Computed values

| Crystal | System | Method | Remark | Result |
|---|---|---|---|---|
| GeO$_{2}$ on (111) germanium | Ge atom (bonded to 1 H at 1.52 Å and 3 Ge at 2.43 to 2.46 Å; 0.9 Å into the Ge from the interface) in a stack | r2SCAN ΔSCF on HSE06 geometries | atoms' shifts narrowly missed their lab check; one small model of the interface | Ge 2p core-electron binding energy shift (ΔCEBE), with the average inside the germanium set to zero 0.03 eV |
| zincblende Si$_{0.5}$Ge$_{0.5}$ | Cd substitutional on Si, an ordered alloy, charge -2, atom: Ge with 3 Si at 2.36 to 2.37 Å and 1 Cd at 2.51 Å, 2.5 Å from the defect | HSE06 ΔSCF on r2SCAN geometries | such values missed their lab check; one k-point can split like atoms by about 0.3 eV | ΔBE(Ge 2p) vs. defect-free bulk -1.23 eV |